Simulation summary

Calculations on the reaction HfCpCl3 → Hf(C5H5)Cl2* + Cl* (HfCpCl3 = trichloro(cyclopentadienyl)hafnium) on clean (0001) facet of Ru (cell footprint 1.01 nm²) with RPBE//r²SCAN+rVV10 (remark: r2SCAN+rVV10 missed its lab check on barriers; the adsorbed molecule has a nearly broken bond) yield an activation barrier (from the adsorbed state) of 0.37 eV. Calculations on the etch step (*O)2SiF(OH) + HF(g) → (*O)2SiF2 + H2O(g) (HF replacing OH) on amorphous SiO2 with 4.1 OH per nm² (at a site where one Si atom starts bonded to F at 1.59, O at 1.59, O at 1.61, O at 1.63 Å, 1.45 nm² cell) with r²SCAN+rVV10 (remark: this method missed its lab check on barriers; one patch of a glass that a learned potential made; one site of one small amorphous model; the reference surface relaxed to a lower form; the surface is metastable, as it has a lower form) yield an activation barrier (from the adsorbed state) of 0.89 eV, a transition-state energy (relative to the separated reactants) of 0.37 eV and a reverse barrier (from an intermediate) of 1.09 eV. Calculations on the reaction SiH2Cl2(g) → SiHCl2* + H* (dissociative adsorption) at the two atoms of one dimer (bare Si and bare Si) on clean Si(001)-2×1, strained by −1.5% in its plane (2.29 nm² cell) with rev-vdW-DF2//r²SCAN+rVV10 (remark: r2SCAN+rVV10 missed its lab check on barriers) yield an activation barrier (from the adsorbed state) of 0.32 eV, a transition-state energy (relative to the separated reactants) of -0.14 eV, a reverse barrier of 2.01 eV and an overall barrier (largest rise from any state to a later one) of 0.32 eV. With optB88-vdW//r²SCAN+rVV10, we obtain for the reaction NMe3 → C3H8N* + H* (by C-H scission; NMe3 = trimethylamine) on bare Mo(110) (1.12 nm² cell) (remark: r2SCAN+rVV10 missed its lab check on barriers) an activation barrier (from the adsorbed state) of 0.67 eV and a transition-state energy (relative to the separated reactants) of -0.56 eV.